Crystal; Case; Theory; Remark; Infrared intensity (per cell, field normal to the surface) [km/mol]
alpha-cristobalite SiO₂ (101) surface carrying 4.9 × 10¹⁴ single silanols/cm²; band of the antisymmetric Hf-Cl stretch of Cl bonded to Hf (one mode per cell) at the reacting site after the step Ga-O-H* + HfCl4 → Ga-O-HfCl3* + HCl (earlier: GaMe3 binds at O-H and loses Me as CH4, then H2O replaces the grafted group's Me with OH, releasing CH4 (twice)), 1.6 nm² cell; rev-vdW-DF2; "not checked against measurements; the product may have lower forms; less sure, as it couples to atoms that were held"; 0.3
hydroxylated monoclinic HfO2(-111), with 2.3 terminal OH and 2.3 bridging OH per nm²; band of the antisymmetric Hf-O stretch of OH bonded to two Hf (one mode per cell) at the reacting site after the step O-H* + HfI4 → O-HfI3* + HI, 1.3 nm² cell; rev-vdW-DF2; "not checked against measurements; the product may have lower forms; less sure, as it couples to atoms that were held"; 1.2
amorphous InGaZnO₄ with a surface OH density of 6.9 nm⁻²; "band of the Si-H stretch of SiH3 bonded to O (the 3rd highest in wavenumber of 3 such; one mode per cell) at the reacting site before the step O-H* + O-SiH3* → (O)2SiH2* + H2 (earlier: SiH3(NiPr2) binds at O-H and loses NiPr2 as HNiPr2), 1.2 nm² cell"; r²SCAN+rVV10; "not checked against measurements; one small patch, and a learned potential made the glass"; 1.9
otherwise H-covered Si(111); band of the symmetric Ge-H stretch of GeH3 bonded to Si (2 modes per cell) at the reacting site after the step Ge2H6(g) → GeH3* + GeH3* (at two neighbouring top atoms (bare Si and bare Si)), 1.2 nm² cell; rev-vdW-DF2; "not checked against measurements; the product may have lower forms"; 50
bare β-Si3N4(0001); "band of the N-C stretch of CH2 bonded to C and N (mixed with the C-C stretch of CH3 bonded to C; the 3rd highest in wavenumber of 4 such; 2 modes per cell) at the reacting site after the step Hf(NEtMe)4 → Hf(NEtMe)3* + NEtMe*, 1.5 nm² cell"; rev-vdW-DF2; "not checked against measurements; the product may have lower forms"; 51